First-principles data

1. LaAgO2 (R-3m), +2% uniaxial deformation along [0001], cell otherwise fixed: DFT (LDA) calculated E_gap 2.86 eV